Simulation summary

We ran ωB97X-D3(BJ) on the entrance-channel complex of the gas-phase IrCl3 + NH3 → IrH(NH2)Cl3 oxidative addition (on the triplet surface) and found that its ΔS(298 K, 1 bar) relative to separated reactants is -137.9 J/(mol K), its q_Hirshfeld (first reactant fragment) is -0.34 e and its net spin population on the first reactant fragment is 1.98.

When the gas-phase pre-insertion complex of WOCl4 and SiCl2 leading to WO(SiCl3)Cl3 (spin singlet) is calculated with ωB97X-D3(BJ), the ΔS(298 K, 1 bar) relative to separated reactants is -162.5 J/(mol K), the r(W–Cl) for the extra bond linking the two reactants is 2.72 Å, the Mayer bond order of the additional W–Cl bond between the two reactants is 0.39 and the q_Hirshfeld (first reactant fragment) is 0.08 e.

We ran ωB97X-D3(BJ) on an intermediate in the gas-phase ligand-exchange reaction WO2Cl2 + BH3 → WH(O)2Cl + BH2Cl (singlet, both breaking and forming bonds present) and found that its ΔS(298 K, 1 bar) relative to separated reactants is -140.0 J/(mol K), its r(W–B) for the extra bond linking the two reactants is 2.64 Å, its Mayer bond order of the additional W–B bond between the two reactants is 0.22 and its q_Hirshfeld (first reactant fragment) is 0.11 e.

When the reactant complex of the gas-phase oxidative addition Ir(EtCp) + SiH2Cl2 → IrH(SiHCl2)(EtCp) (on the triplet surface) is calculated with ωB97X-D3(BJ), the ΔS(298 K, 1 bar) relative to separated reactants is -164.6 J/(mol K), the r(Ir–Cl) for the extra bond linking the two reactants is 2.39 Å, the Mayer bond order of the additional Ir–Cl bond between the two reactants is 0.46, the q_Hirshfeld (first reactant fragment) is 0.07 e and the net spin population on the first reactant fragment is 1.54.